Ni$_2$Pt$_3$Pd$_2$ in I4mm, tetragonal, using the Co$_2$Pt$_3$Ni$_2$ cell parameters by DFT-PBEsol → mean distance to the nearest neighbour 2.520 Å, mean distance from the Pd site to its 12 nearest neighbours 2.651 Å
Ta4Nb3W in P4/mmm, +1.6% uniaxial strain along [100], other dimensions held by DFT-r2SCAN → mean distance to the nearest neighbour 2.846 Å, shortest distance from W to its first shell of neighbours 2.819 Å, longest distance from W to its first shell of neighbours 2.819 Å
Zn$_7$CaO$_{12}$ in Im$\bar{3}$, cubic, (001)-plane biaxial strain: +3%, cell clamped out of plane by DFT-r2SCAN → mean distance to the nearest neighbour 1.974 Å, shortest distance from Zn to its first shell of neighbours 1.910 Å, longest distance from Zn to its first shell of neighbours 2.063 Å
NbTaCN in R$\bar{3}$m, rhombohedral, +3.6% axial strain along [0001] at fixed cross-section by DFT-r2SCAN → mean distance to the nearest neighbour 2.216 Å, shortest distance from Ta to its first shell of neighbours 2.164 Å, longest distance from Ta to its first shell of neighbours 2.334 Å
CdHg3Zn4Se8 in P3m1, on the lattice of CdHg3Zn4S8 by DFT-r2SCAN → mean distance to the nearest neighbour 2.413 Å, mean distance from the Se site to its 4 nearest neighbours 2.454 Å
Rb2SrCdSb2 in P-4m2, on the lattice of Rb2SrCdAs2 by DFT-HSE06 → mean distance to the nearest neighbour 3.211 Å, mean distance from the Sb site to its 4 nearest neighbours 3.068 Å
ordered inverse spinel TiZn$_2$O$_4$, (001)-plane biaxial strain: +1.5%, cell clamped out of plane by DFT-HSE06 → mean distance to the nearest neighbour 1.966 Å, shortest distance from Zn to its first shell of neighbours 2.011 Å, longest distance from Zn to its first shell of neighbours 2.193 Å
MoIrNi in P21/m, -1.5% biaxial strain in the (001) plane, other dimensions held by DFT-r2SCAN → mean distance to the nearest neighbour 2.562 Å, shortest distance from Ni to its first shell of neighbours 2.555 Å, longest distance from Ni to its first shell of neighbours 2.777 Å
AgBC4N4 in P-43m, +1.6% uniaxial strain along [001], other dimensions held by DFT-HSE06 → mean distance to the nearest neighbour 1.310 Å, shortest distance from C to its first shell of neighbours 1.151 Å, longest distance from C to its first shell of neighbours 1.151 Å
In$_2$AuIrLi$_4$ in P$\bar{6}$m2, hexagonal, using the Mg$_4$IrAuIn$_2$ cell parameters by DFT-r2SCAN → mean distance to the nearest neighbour 2.712 Å, mean distance from the Li site to its 11 nearest neighbours 3.010 Å
Gd3Se2F4 in I4/mmm, on the lattice of Gd3S2F4 by DFT-PBEsol → mean distance to the nearest neighbour 2.498 Å, mean distance from the Se site to its 9 nearest neighbours 2.985 Å
Cd$_5$Hg$_2$S$_4$Se$_3$ in R3m, rhombohedral, using the Hg$_2$Zn$_5$S$_4$Se$_3$ cell parameters by DFT-HSE06 → mean distance to the nearest neighbour 2.445 Å, mean distance from the Cd site to its 4 nearest neighbours 2.461 Å
Pd2Si in P-62m, +1.5% uniaxial strain along [11-20], other dimensions held by DFT-r2SCAN → mean distance to the nearest neighbour 2.472 Å, shortest distance from Pd to its first shell of neighbours 2.421 Å, longest distance from Pd to its first shell of neighbours 2.864 Å
ZnSn$_2$N in P6$_3$/mmc, hexagonal, using the Ti$_2$ZnN cell parameters by DFT-r2SCAN → mean distance to the nearest neighbour 2.326 Å, mean distance from the Sn site to its 3 nearest neighbours 2.241 Å
Zn$_4$Ru$_2$Y$_3$ in C2/m, monoclinic, (001)-plane biaxial strain: +3%, cell clamped out of plane by DFT-r2SCAN → mean distance to the nearest neighbour 2.705 Å, shortest distance from Y to its first shell of neighbours 2.917 Å, longest distance from Y to its first shell of neighbours 3.875 Å
NiZr$_3$O in Cmcm, orthorhombic, +1% axial strain along [100] at fixed cross-section by DFT-r2SCAN → mean distance to the nearest neighbour 2.375 Å, shortest distance from Ni to its first shell of neighbours 2.659 Å, longest distance from Ni to its first shell of neighbours 2.670 Å
VNbCu$_2$O$_6$ in R3, rhombohedral, -4.5% axial strain along [0001] at fixed cross-section by DFT-r2SCAN → mean distance to the nearest neighbour 1.882 Å, shortest distance from Cu to its first shell of neighbours 2.009 Å, longest distance from Cu to its first shell of neighbours 2.240 Å
Ag2NiCuAl6 in Amm2, on the lattice of Ru2NiCuAl6 by DFT-r2SCAN → mean distance to the nearest neighbour 2.529 Å, mean distance from the Ag site to its 14 nearest neighbours 2.766 Å
InLuOSe$_2$ in Aem2, orthorhombic, using the LaInOSe$_2$ cell parameters by DFT-PBEsol → mean distance to the nearest neighbour 2.453 Å, mean distance from the Lu site to its 4 nearest neighbours 2.272 Å
NiCoFeMn in R3m, rhombohedral, (0001)-plane biaxial strain: +4.5%, cell clamped out of plane by DFT-PBEsol → mean distance to the nearest neighbour 2.466 Å, shortest distance from Fe to its first shell of neighbours 2.519 Å, longest distance from Fe to its first shell of neighbours 2.547 Å
AgMnSc$_2$C in P4/mmm, tetragonal, [001]–[110] shear strain: +1.5% by DFT-r2SCAN → mean distance to the nearest neighbour 2.294 Å, shortest distance from Mn to its first shell of neighbours 1.950 Å, longest distance from Mn to its first shell of neighbours 1.950 Å
HfTi2SiO8 in Pmmn, on the lattice of HfSn2SiO8 by DFT-r2SCAN → mean distance to the nearest neighbour 1.913 Å, mean distance from the Ti site to its 6 nearest neighbours 2.026 Å
Ga$_2$Au$_2$C$_3$ in R3m, rhombohedral, using the Au$_2$Al$_2$C$_3$ cell parameters by DFT-r2SCAN → mean distance to the nearest neighbour 1.997 Å, mean distance from the Ga site to its first shell of neighbours 2.084 Å
RhNiCsCl$_6$ in P$\bar{3}$1m, trigonal, [11$\bar{2}$0]–[1$\bar{1}$00] shear strain: +1.5% by DFT-PBEsol → mean distance to the nearest neighbour 2.430 Å, shortest distance from Ni to its first shell of neighbours 2.320 Å, longest distance from Ni to its first shell of neighbours 2.344 Å